TiSn2Si3O12 (space group P2), +1% biaxial strain in the (100) plane
functional: DFT-PBE
calculated E_g (direct): 3.502 eV

WMoO6 (space group P4/mmm)
functional: DFT (r2SCAN)
calculated E_g (direct): 0.565 eV

LuTaS2Se2, 2D slab
functional: RPBE
remark: doubtful: the gap is so narrow that the bands may be crossed or inverted
calculated E_g (direct): 0.018 eV

wurtzite ZnSe (space group P63mc)
functional: PBE0
calculated E_g (direct): 2.968 eV
observed: band gap 2.8 eV (wurtzite, 0 K, direct)

rh-indium sesquioxide, -1% biaxial strain in the (11-20) plane
functional: HSE06@PBE
calculated E_g (direct): 2.696 eV
observed: unstrained In2O3 (Ia-3): band gap 2.6 eV

MgZnSSe (space group P3m1), on the lattice of CdZnSSe
functional: HSE06@PBE
calculated E_g (direct): 2.581 eV

HfZrO4 (HZO) (space group R-3m)
functional: LAK
calculated E_g (direct): 4.451 eV

BaZrO3 (BZO) (space group I4/mcm), -1.5% uniaxial strain along [001], other dimensions held
functional: HSE06@PBE
calculated E_g (direct): 5.103 eV
observed: unstrained BaZrO3 (cubic perovskite, Pm-3m): smallest direct gap 5.3 eV (Γ-Γ)

CeNiSn (space group P63/mmc)
functional: DFT-PBE
remark: doubtful: the gap is so narrow that the bands may be crossed or inverted
calculated E_g (direct): 0.098 eV

Hf3ZrO8 (space group Pmm2), -1.5% biaxial strain in the (010) plane
functional: DFT-PBEsol
calculated E_g (direct): 4.367 eV

YGaAlN3 (space group Cm), +4.5% shear strain between [001] and [100]
functional: HSE06@PBE
calculated E_g (direct): 3.734 eV

InGaAlP3 (space group P3m1), started as P3m1 (form 1)
functional: HSE06@PBE
calculated E_g (direct): 1.713 eV

Ta3VO10 (space group Pm), +3.6% biaxial strain in the (001) plane
functional: HSE03
calculated E_g (direct): 2.770 eV

La2SSe2 (space group P-6m2), -1.5% biaxial strain in the (10-10) plane
functional: DFT-PBEsol
calculated E_g (direct): 1.487 eV

La4S5O (space group Cm), -3.6% biaxial strain in the (001) plane, other dimensions held
functional: HSE06@PBE
calculated E_g (direct): 3.583 eV

KMgScN2 (space group P-4m2), +1.6% uniaxial strain along [001]
functional: GW (G0W0 from PBE)
calculated E_g (direct): 3.356 eV